Computed values

1. a free-standing (111) film of 3 cation layers cut from polar orthorhombic (Pca21) Hf0.5Zr0.5O2, polar axis c, Hf and Zr in alternate planes, with 4 × (O replaced by 2 F) on each face per 45 Å² cell: r²SCAN on r²SCAN+rVV10 geometries (remark: not checked against measurements; includes the effect of the field from its faces' net charge; it may have no barrier to the lower form; only metastable) surface excess energy per unit area, averaged over the top and bottom surfaces and referenced to the crystal and free HF and H2O at 0 K -1.050 J m⁻², energy above the monoclinic bulk (space group P21/c), with HF and H2O referenced to the free molecules at 0 K -441.3 meV per cation
2. free-standing (011)-oriented film of polar orthorhombic HfO2 (Pmn21, 5 cation layers thick), indexed on a 3.4 × 5.1 × 3.8 Å cell, with 2 × (O replaced by NH) on each face per 43 Å² cell: one-shot HSE06 on r²SCAN+rVV10 orbitals and geometries (remark: not checked against measurements; includes the effect of the field from its faces' net charge; it may have no barrier to the lower form; only metastable) surface excess energy per unit area, averaged over the top and bottom surfaces and referenced to the crystal and free NH3 and H2O at 0 K 2.224 J m⁻², energy above the monoclinic bulk (space group P21/c), with NH3 and H2O referenced to the free molecules at 0 K 739.1 meV per cation
3. (0001) slab in vacuum with 6 cation layers cleaved from bulk wurtzite ZnO (space group P6_3mc), 2×2 cell, with 1 × (NH2⁻ added on the positive face and H⁺ added on the negative face) per 36 Å² cell: r²SCAN+rVV10 (remark: not checked against measurements; unsure, as the film's gap is nearly or fully closed in r2SCAN+rVV10; includes the effect of the field from its faces' net charge) surface excess energy per unit area relative to the parent crystal and gaseous NH3 at 0 K, averaged over both sides 1.233 J m⁻², relative energy (bulk P63mc wurtzite plus free NH3 at 0 K set to zero) 231.9 meV per cation
4. slab model of the tetragonal ZrO2 (001) surface (P42/nmc, free-standing, 6 cation layers), indexed on a 3.6 × 3.6 × 5.2 Å cell, in-plane lattice relaxed, with areas as cut, bare: PBEsol on r²SCAN+rVV10 geometries (remark: not checked against measurements; the film left that phase as it relaxed, and what it became depends on the search) surface excess energy per unit area relative to the parent crystal, averaged over both sides 0.790 J m⁻², energy measured from that of the bulk P21/c monoclinic structure 291.0 meV per cation